Calculated properties

According to DFT-r2SCAN, an orthorhombic HoRhO3(021) slab has a γ_surf of 2.01 J/m². According to DFT-r2SCAN, SrPdIn2 [Cmcm] has a volume of 24.7 Å^3/atom.